Computed values

hybrid DFT (HSE06) run on ZnS, (10-10) film, about 10 Å thick finished: theoretical Eg^dir = 3.534 eV